Compound, Space group, Theory, Result
La₃PtAg, "C2/m, No. 12", r²SCAN, "ωp 2.44 eV; RMS Fermi velocity 2.94 ×10⁵ m/s; product of electrical resistivity ρ and carrier mean free path λ 26.5 ×10⁻¹⁶ Ω m²; ωp,min 1.93 eV; maximum plasma energy ħω_p 2.69 eV; ρλ product along the best axis 22.6 ×10⁻¹⁶ Ω m²"
PdCl5, P-1, r²SCAN+rVV10, ΔEf -0.46 eV per atom
Pa₂OBr₈, "Immm, No. 71", r²SCAN+rVV10, bromine 4p occupation number per atom 5.1; band center ε_4p − E_VBM of occupied Br states -1.27 eV
Sc₂MoCr, "P4mm, No. 99", r²SCAN, maximum local spin magnetic moment μ_spin within a sphere 1.49 Bohr magnetons
Cs5BrCl4, I4/m, r²SCAN + SOC, energy separation of the spin-split valence bands 0.00 meV; valence-band linear Rashba/Dresselhaus spin-splitting coefficient 0.00 eV Å; CB spin splitting 0.00 meV; CB spin-splitting coefficient α 0.00 eV Å
Cs₄GeS₄, "P4₂/nmc, No. 137", r²SCAN + SOC, energy separation of the spin-split valence bands 0.00 meV; valence-band linear Rashba/Dresselhaus spin-splitting coefficient 0.00 eV Å; CB spin splitting 0.00 meV; CB spin-splitting coefficient α 0.00 eV Å
Ce₂Pd₂₁Si₆, "Fm3̄m, No. 225", r²SCAN, average QTAIM atomic volume of Ce 18.8 Å³; average QTAIM atomic volume of Pd 17.1 Å³; average QTAIM atomic volume of Si 9.5 Å³
Sc₇Al₃, "Immm, No. 71", r²SCAN, partial DOS of Sc 3d states at EF per eV and Sc atom 1.00; partial DOS of Al 3p states at EF per eV and Al atom 0.20